Computed values

Compound  System  Method  Remark  Binding energy (positive if bound) relative to 2 separate atoms of interstitial F 3.2 Å into the amorphous SiO2 (Fermi level at the VBM of 4H-SiC) [eV]  Binding energy (positive if bound) relative to 2 separate atoms of interstitial F 3.2 Å into the amorphous SiO2 (Fermi level at mid-gap of 4H-SiC) [eV]  Binding energy (positive if bound) relative to 2 separate atoms of interstitial F 3.2 Å into the amorphous SiO2 (Fermi level at the CBM of 4H-SiC) [eV]
O vacancy with added 2 F near the interface of SiO2 on the polar faces of 4H-SiC  5.0 Å into the amorphous SiO2 from interface 1, the Si face, (0001), of 4H-SiC against SiO2  HSE06  one site in one model; not checked against measurements  10.12  7.32  4.19